Calculated properties

At the DFT (PBEsol) level, TiIrMgAl [F-43m, no. 216] shows a formation energy from the elements of -0.65 eV/atom.
At the PET-MAD-S 1.6+D3(BJ) (machine-learned potential) level, ordered Mg0.25Hg0.75Te [P-43m, no. 215] shows a formation energy from the elements of -0.40 eV/atom.
At the r2SCAN meta-GGA level, HfSiGe2O8 [C2/m, no. 12] shows a formation energy from the elements of -2.48 eV/atom.
According to r2SCAN-L, ScW2B6 [P6/mmm, no. 191] has a formation energy from the elements of -0.42 eV/atom.
According to r2SCAN meta-GGA, LiO [P4_2/mmc, no. 131] has a formation energy from the elements of -1.15 eV/atom. Experiment gives Li2O2 (P63/mmc) a formation enthalpy of -633 kJ/mol (298 K).
At the DFT (PBEsol) level, ordered AlP0.25As0.5Sb0.25 [P-42m, no. 111] shows a formation energy from the elements of -0.35 eV/atom.
At the DFT (PBEsol) level, ordered Ga0.4Al0.6N [R3m, no. 160] shows a formation energy from the elements of -1.10 eV/atom.
According to HSE06 hybrid DFT, Hf4CO3 [P4/mmm, no. 123] (remark: doubtful: it includes the strain energy of another functional's geometry) has a formation energy from the elements of -1.82 eV/atom.